compound & symmetry & method & remark & net magnetization [Bohr magnetons per atom] \\
\hline
Li3Ti3Cl14 & P1 & r2SCAN+U & the magnetic order is undecided & 0.1 \\
Mn$_4$N$_3$ & #221 & DFT (r2SCAN) & - & 0.0 \\
SnPbTe$_2$ & #160 & DFT (r2SCAN) & - & 0.0 \\
Fe3TiS4 & P-43m & DFT (r2SCAN) & - & 1.2 \\
Bi$_2$Pt & #164 & r2SCAN+rVV10 & - & 0.0 \\
PtY$_2$Si$_3$ & #191 & DFT (r2SCAN) & - & 0.0 \\
InTeBr & P21/c & DFT (PBE) & - & 0.0 \\
Li4Sr3Ti2N6 & C2/m & DFT (r2SCAN) & - & 0.0 \\
CsMnO4 & Pnma & DFT (r2SCAN) & - & 0.0 \\
Os$_2$BaAs$_2$ & #139 & r2SCAN+rVV10 & - & 0.0 \\
CuAu-ordered InAlAs2 & P-4m2 & hybrid DFT (HSE06) & - & 0.0 \\
PSF$_3$ & #62 & r2SCAN+D4 & - & 0.0 \\
MnCoSi & P4/nmm & DFT (r2SCAN) & - & 0.0 \\
Mn$_2$Ce$_3$N$_6$ & #139 & DFT (r2SCAN) & - & 0.0 \\
AlSrBO$_4$ & #173 & DFT (PBE) & - & 0.0 \\
NaCrGe2O6 & C2/c & DFT (r2SCAN) & the magnetic order is undecided & 0.3 \\
CdCN$_2$ & #166 & hybrid DFT (HSE06) & - & 0.0 \\
As & #59 & DFT (r2SCAN) & - & 0.0 \\
Ag$_7$Ti$_2$Li$_9$ & #99 & DFT (r2SCAN) & - & 0.0 \\
CrFe$_3$O$_6$ & #146 & r2SCAN+U & - & 0.0 \\
B$_2$O$_3$ & #63 & r2SCAN+rVV10 & - & 0.0 \\
Mg$_3$Fe$_3$O$_{10}$B$_2$ & #10 & DFT (r2SCAN) & the magnetic order is undecided & 0.3 \\
Gd2Pd5Se2S6 & C222 & DFT (r2SCAN) & - & 0.0 \\
RaBaTiTcO6 & Cm & r2SCAN+rVV10 & - & 0.0 \\
Li2SrRh3 & P6/mmm & DFT (r2SCAN) & - & 0.0 \\
Au4In3Sn2 & P63/mmc & DFT (r2SCAN) & - & 0.0 \\
CaCs$_4$Cl$_6$ & #167 & r2SCAN+rVV10 & - & 0.0 \\
ThO$_4$Te & #11 & r2SCANh & - & 0.0 \\
CrVAs2O6 & P-31c, trigonal & r2SCAN+rVV10 & the magnetic order is undecided & 0.0 \\
cubic perovskite VCsF$_3$ & - & r2SCAN+U & - & 0.0 \\
PbSiO3 & Pbcm & r2SCAN+rVV10 & - & 0.0 \\
Ti$_2$Se & #160 & r2SCAN+D4 & - & 0.0 \\